Simulation summary

RPBE//r2SCAN+rVV10 gives the etch step (*O)3Si(SH) + HF(g) + H2O(g) → (*O)2SiF(SH) + *OH + H2O(g) (HF breaking the Si-O back bond, with H2O as the proton's relay) on low-cristobalite SiO2(101) carrying 4.9 single silanol (≡Si–OH) sites per nm² (1.63 nm² cell) (remark: not checked against measurements) a co-adsorption energy of both molecules before reaction (negative if bound) of -0.78 eV, a reaction energy (from the separated reactants to the separated products) of 1.03 eV, a reaction energy (from the separated reactants to the separated products, at the best site found) of -0.08 eV and a reaction energy (from the separated reactants to the adsorbed products, before desorption) of 0.81 eV.